DFT results

Q: What does r2SCAN meta-GGA give for the (0001) surface of La3CuGeSe7 [P6_3] (remark: may be polar)?
A: The surface energy is 0.6 J/m2.

Task: estimate the r2SCAN+rVV10 result for CsBePS4 [I-4].
Answer: volume 25 Å³/atom

Task: estimate the VASP (PBEsol) result for GaP–GaAs alloy (45% GaAs) doped with Mg to 10^18 cm⁻³, grown at 1000 °C, anion share 0.85 and a hydrogen partial pressure of 10^−4 bar, with a post-growth anneal at 600 °C.
Answer: log10 of the holes per cm³ 17.91, log10 of the solubility per cm³ 19.55 and supersaturation -0.505 eV

Q: What does r2SCAN+rVV10 give for the (0001) surface of 2H-plumbous iodide?
A: The ionization energy is 6.6 eV.

Task: estimate the r2SCAN meta-GGA result for Hf2IrPt4Au [P-62m].
Answer: volume 16 Å³/atom

Q: What does r2SCAN meta-GGA give for Y2Pt [Pnma]?
A: The calculated band gap is 0.0 eV.

Task: estimate the DFT code (LDA, rigid bands) result for Br|Ge5|H at −2% strain with 25×10¹² holes per cm².
Answer: Stark shift of the gap 22 meV and capacitance-equivalent thickness 1.53 nm

In the lab, UIrGa (P-62m) shows a saturation moment per atom of 0.333 μB (Fe2P type, polycrystal, 4.2 K, spontaneous moment).
Task: estimate the r2SCAN meta-GGA result for UIrGa [P-62m].
Answer: largest atomic moment 1.91 μB, magnetisation 0.00 T, size of the spin polarisation at Fermi level 0.0 % and lead of parallel spins over the best other order -15 meV per magnetic atom

Experimentally, Zn3(AsO4)2·8H2O (C2/m) has a density of 3.33 g/cm³ (köttigite, measured specific gravity).
Task: estimate the r2SCAN+rVV10 result for Zn3(AsO4)2·8H2O [C2/m].
Answer: density 3.39 g/cm³, energy above competing phases -8 meV/atom and cohesive energy 3.81 eV/atom

Task: estimate the r2SCAN (on a learned potential's structures, which DFT didn't relax again where its forces were small, with any size correction from that potential's own relaxations) result for double perovskite Ba2ScSbO6 (ion: Cu, by: interstitial, directions: 1).
Answer: migration barrier for interstitial Cu 0.93 eV

Task: estimate the r2SCAN meta-GGA result for CaCuAl2 [Cmcm].
Answer: net magnetic moment 0.0 μB/atom

Q: What does VASP (PBEsol with hybrid band edges) give for CuI doped to 10^17.9 cm⁻³ with lithium and grown at 250 °C with the anion chemical potential a fraction 0.75 of the way from the anion-poor to the anion-rich limit?
A: The log10 of the holes per cm³ is 18.82, the acceptor level is 0.150 eV and the log10 of the compensating charge per cm³ is 17.1.

Task: estimate the r2SCAN meta-GGA result for Zr3GeO8 [I-42m].
Answer: net magnetic moment 0.0 μB/atom

Q: What does HSE06 hybrid DFT give for ordered KCd0.5Zn0.5P [P-6m2]?
A: The calculated band gap is 1.0 eV.

Task: estimate the DFT (PBE) result for ThCr2Ge2C [P4/mmm].
Answer: formation energy -0.4 eV/atom

Q: What does r2SCAN+rVV10 give for the (141) surface of K3Au5In [Imma]?
A: The surface energy is 0.7 J/m2.